Simulation summary

[r2SCAN+rVV10] bare Pd(111), reaction AlMe3 → AlMe2* + Me* (dissociative adsorption), 1.05 nm² cell (remark: r2SCAN+rVV10's magnetism here may be an artefact): Al-C distance at the transition state (a bond that the reaction breaks) = 2.96 Å, lower bound on the transition state's imaginary frequency = 88 cm-1